Simulation summary

When silicon-site germanium adjacent to an oxygen interstitial in α-quartz silicon dioxide (space group P3₂21) (q = 0) is calculated with r²SCAN, the Bader atomic charge at a single O site (distance to defect centre: 3.0 Å) is -1.62 e, the Bader atomic charge at a single O site (distance to defect centre: 3.2 Å) is -1.63 e, the Bader atomic charge at a single O site (distance to defect centre: 3.4 Å) is -1.62 e, the 3-atom average of the O net atomic charge (Bader) at 3.5 Å from the defect center is -1.63 e, the 2-atom average of the Si net atomic charge (Bader) at 3.6 Å from the defect center is 3.25 e and the Bader atomic charge at a single Si site (distance to defect centre: 3.8 Å) is 3.25 e. When a surface O atom (bonded to 2 Al, and to Al of the adsorbate; accepting an H bond from O; 0.1 Å above the adsorbate-free surface's top heavy atom) beside the adsorbed product of the step O-SiMe3* + Al2Me6 → O-Al2Me5* + SiMe4 (earlier: SiMe3(NMe2) binds at O-H and loses NMe2 as HNMe2) on hydroxylated α-Al2O3(0001), with 15.3 bridging OH per nm² (coverage 0.73 per nm²) is calculated with r²SCAN on r²SCAN+rVV10 geometries (remark: the product may have lower forms), the ground-state q_Bader(O) is -1.65 e and the atoms-in-molecules (AIM) charge on O with the core vacancy present and its charge counted is -0.94 e.